## low-density amorphous InGaZnO₄ (5.53 g/cm³), O atom (bonded to 2 In, 1 Ga and 1 Zn at 1.98 to 2.29 Å), non-defective cell, melt-quench realization 1
LAK on r2SCAN geometries results
remark: such values missed their lab check; a learned potential made the glass
oxygen-17 quadrupolar coupling C_Q: -2.38 MHz